Computed values

Formula	Symmetry	Case	Method	Remark	Surface energy σ [J/m^2]
CaMnSb3(011)	Pbcm	-	r²SCAN	-	0.56
ScTaO4	P-421m	(110) surface	r²SCAN	-	0.96
MgNb2Si2	P4/mbm	(201) surface	r²SCAN	-	1.99
TlPbZrTaO6	Aem2	(100) surface	r²SCAN	perhaps lowered by a distortion	0.84